DFT results

With r2SCAN meta-GGA, we obtain for SrSnS2 in R-3m a net magnetic moment μ of 0.0 Bohr magnetons per atom.
With r2SCAN+D4, we obtain for germanium(II) fluoride in P2$_{1}$2$_{1}$2$_{1}$, No. 19 a volumetric mass density of 3.92 g/cm3 and a decomposition energy (negative if stable) of 11 meV/atom. As measured, it has a density of 3.64 g/cm³ (orthorhombic, 298 K).
With r2SCAN meta-GGA, we obtain for potassium cuprate(III) in Cmcm, No. 63 a volumetric mass density of 3.24 g/cm3, a decomposition energy (negative if stable) of -82 meV/atom and a cohesive energy of 3.77 eV atom⁻¹.
With r2SCAN+rVV10, we obtain for Ga$_{2}$MgTe$_{4}$ in I$\bar{4}$, No. 82 an average electron effective mass of 0.45 m_0.